DFT results

Within r2SCAN meta-GGA, Li2K2SeTe (P4mm) (-1.2% uniaxial strain along [110]) is found to have a static permittivity of 8.
Ba2CdH6 (Fm-3m) was studied in r2SCAN meta-GGA, where its static permittivity equals 20.
Within DFT (PBEsol), La2Se2HF (P-6m2) is found to have a static permittivity of 16.
Be2Cd2S3Se (Amm2) was studied in DFT (PBEsol), where its static permittivity equals 10.
LaCsTe2 (P6_3/mmc) was studied in DFT (PBEsol), where its static permittivity equals 13.
MgNa2SnS4 (I-4) was studied in DFT (PBEsol) (remark: doubtful: it relaxed to a cell whose proportions differ from the given one's by over 8%), where its static permittivity equals 8.
Within DFT (PBEsol), InB4PAs4 (I-4) is found to have a static permittivity of 13.
Within DFT (PBEsol), barium lead oxide (C2/m) (remark: doubtful) is found to have a static permittivity of 15.
potassium dichloroargentate(I) (C2/m) was studied in DFT (PBEsol), where its static permittivity equals 4.
MgBe3S2Te2 (R3m) was studied in DFT (PBEsol) (remark: doubtful), where its static permittivity equals 10.
Within DFT (PBEsol), MgBaAsH (P3m1) is found to have a static permittivity of 16.
NbHfLaO6 (P-31c) (+0.5% biaxial strain in the (0001) plane) was studied in r2SCAN+D3(BJ)-ATM, where its static permittivity equals 29.
Within r2SCAN meta-GGA, CaSe3 (Pc) (remark: doubtful) is found to have a static permittivity of 14.
Al2GaB2N5 (Cm) was studied in r2SCAN meta-GGA, where its static permittivity equals 11.
Within r2SCAN meta-GGA, Ga2Li2Se3Te (C2) is found to have a static permittivity of 8.
Within r2SCAN meta-GGA, Lu2YBiO6 (R3) is found to have a static permittivity of 25.